Computed values

Crystal  Space group  Case  Method  Result
monoclinic Cs2BaCd2O4  C2/m  -  DFT-HSE06  computed minimum direct band gap 2.862 eV
monoclinic Zr5C4N  C2/m  -  SOGGA  electronic density of states near the Fermi level (within about 0.4 eV) 0.182 states/eV per atom
TaW5Mo3  P-1  neutral Mo vacancy (site 3 of 4), 36-atom cell  DFT-PBEsol  electronic density of states near the Fermi level (within about 0.4 eV) 0.531 states/eV per atom
triclinic SrAu10Zn2  P-1  neutral Au_{i} defect, vs. pure elements, 26 atoms/cell  DFT-PBEsol  formation enthalpy 1.5 eV